Simulation summary

r2SCAN+rVV10 gives C24H32O5 [P1] an average electron effective mass of 7.80 m_e.